Simulation summary

a-Si3N4 with an areal density of 4.3 per nm² for NH2 and 4.3 per nm² for NH, reaction N-H* + Ru(tmm)(CO)3 → N-Ru(CO)3(tmm·H)* (Ru(tmm)(CO)3 = tricarbonyl(trimethylenemethane)ruthenium) at a full inhibitor layer of benzoic acid (bound by PhCOOH + NH2* → C7H5O2* + NH3; 4.3 per nm²), less one molecule per cell,, 1.16 nm² cell, gas at 10 Pa
functional: transition-state theory on rev-vdW-DF2//r2SCAN+rVV10
remark: not checked against measurements; from a constrained structure, not a true saddle; its edge-sharing tetrahedra may be unusually reactive; one patch of a glass that a learned potential made; the slab has a lower form; the true top may be higher; with estimated vibrations
log10(k/s⁻¹) from the adsorbed state at 250 °C: -14.7

wurtzite ZnO in P63mc, As on Zn's site, charge +3, no free-carrier scattering, 1e20 defects/cm³, averaged over directions
functional: HSE06 (partly with r2SCAN force constants) + T-matrix and Boltzmann transport
remark: the same calculation in r2SCAN missed its lab check on dopants that give free carriers; the defect's scattering is probably a little low
lattice thermal conductivity (T = 300 K, boundary mean free path Λb = 20 nm): 7.30 W/m·K
lattice thermal conductivity (T = 300 K, boundary mean free path Λb = 100 nm): 11.7 W/m·K
lattice thermal conductivity (T = 300 K, boundary mean free path Λb = 1000 nm): 18.6 W/m·K

amorphous In-Ga oxide (In:Ga = 2:1), O atom (neighbours In at 2.06 Å (which has 5 O), In at 2.20 Å (6 O), In at 2.27 Å (6 O); 3.36 Å from the defect) at an O vacancy (charge +1; the missing O was bonded to 4 In; nearest metals In at 2.1 Å, In at 2.1 Å, In at 2.4 Å, In at 2.4 Å and Ga at 3.8 Å)
functional: LAK on r2SCAN geometries
remark: not checked against measurements; a learned potential made the glass; it may ionize in a larger cell
one-third of the trace of the ¹⁷O hyperfine tensor: -38.0 MHz
smallest-magnitude ¹⁷O A-tensor principal component: -27.8 MHz
principal ¹⁷O HFCC (middle in magnitude): -28.0 MHz
largest-magnitude ¹⁷O A-tensor principal component: -58.2 MHz

pristine (001) facet of C54-type TiSi2, surface Ti atom (bonded to H and 8 Si, and to C and Al of the adsorbate; 0.1 Å above the adsorbate-free surface's top heavy atom) beside intact adsorbed AlEt3, coverage 0.64 per nm²
functional: PBEsol ΔSCF on r2SCAN+rVV10 geometries
remark: its lab check passed, but had no case like this; the thin slab distorts; the surface is metastable, as it has a lower form
Ti 2p3/2 CLS relative to the substrate component: 0.66 eV

niobium monoarsenide in I4_1md, freestanding NW (wire axis ∥ [110], D = 1.29 nm), 36 atoms per repeat, as Nb18As18
functional: r²SCAN
remark: partly reconstructed from the ideal cut
density of states at the Fermi level: 0.440 states/(eV atom)

aqueous species Cr(C3H4N2)(H2O)5³⁺, octahedral, quartet, ligand bound by 1 ring N, protonated at ring N; ligand, in any protonation state: pyrazole
functional: B3LYP-D4/C-PCM with no outer waters
chromium–ring nitrogen bond length: 2.009 Å
shortest Cr–OH2 bond length: 1.995 Å
maximum Cr–O(water) bond length: 2.018 Å

rutile SnO2 in P42/mnm, vacancy of O next to a vacancy of Sn, charge -1, spin 1/2, about C1 symmetry, nucleus: Sn with 6 O at 2.02 to 2.08 Å, 3.93 Å from the atom with the most spin
functional: r2SCAN on HSE06 geometries
remark: the isotropic part lacks core polarization
¹¹⁹Sn isotropic hyperfine parameter: 29.9 MHz
¹¹⁹Sn dipolar hyperfine coupling T (A∥ = a_iso + 2T): -0.45 MHz

gas-phase reaction Ta(NMe2)5 → TaH(NMe2)4 + MeN=CH2
functional: PBE0-D3(BJ)
size of the imaginary frequency along the reaction coordinate at the transition state: 166 cm⁻¹
length of the C-H bond being cleaved at the first-order saddle point: 2.053 Å
length of the Ta-N bond being cleaved at the first-order saddle point: 2.516 Å
forming Ta-H bond length in the transition state: 1.838 Å

an adlayer of (CH3)3CN on Mo(111), 1.55 nm² cell
functional: RPBE//rev-vdW-DF2
remark: not checked against measurements
adsorbate formation energy, averaged over all adsorbates at 4.5/nm², with respect to CH4(g), NH3(g) and H2(g): 4.50 eV

amorphous In-Ga-Zn oxide (In:Ga:Zn = 1:3:6), O atom (bonded to 1 Ga and 3 Zn; 2.00 Å from the defect) at interstitial H (charge -1; as a hydroxyl; nearest metals Zn at 2.3 Å, Zn at 2.4 Å, Ga at 2.4 Å, Zn at 2.7 Å and Zn at 2.9 Å)
functional: r²SCAN
remark: not checked against measurements; a learned potential made the glass; metals trap two of the electrons, and in HSE06 such forms are almost never as stable as charge +1; without the cell's charged background, about 0.2 eV higher per unit of positive charge; with the core hole its sign may differ
initial-state ΔBE(O 1s) vs. the O mean in the defect-free film: 0.12 eV
initial-state O 1s core-level binding energy shift relative to the same atom in the defect-free structure: -0.03 eV

gaseous CH3CHNCH3, 10 Pa in 100 Pa of N2
functional: unimolecular rate theory on ωB97M(2)//PBE0-D3(BJ)
remark: the same calculation in ωB97M-V missed its lab check on main-group rates; faster routes may be missing
log k upper limit (base 10, k in s⁻¹) for total one-step unimolecular decomposition at 100 °C: -25.4
log k upper limit (base 10, k in s⁻¹) for total one-step unimolecular decomposition at 200 °C: -16.1
log k upper limit (base 10, k in s⁻¹) for total one-step unimolecular decomposition at 300 °C: -10.0
log k upper limit (base 10, k in s⁻¹) for total one-step unimolecular decomposition at 400 °C: -5.9
conservative (lower-bound) decomposition temperature, total one-step unimolecular rate of 0.01 s⁻¹: 540 °C

(111) surface of silicon with every outermost atom terminated by a single hydrogen atom, etch step (*Si)GeH2F + HF(g) + H2O(g) → *SiH + GeH2F2(g) + H2O(g) (HF breaking the last Ge-Si back bond, with H2O as the proton's relay), 1.15 nm² cell
functional: HSE06-D3(BJ)//r2SCAN+rVV10 with a CCSD(T) cluster correction
remark: not checked against measurements
energy of co-adsorption of both molecules prior to reaction (exothermic negative): -0.82 eV
energy of reaction for infinitely separated reactants and products: -0.13 eV
final-state energy relative to the separated reactants (products still adsorbed): -0.56 eV
E_des (both gaseous products together): 0.43 eV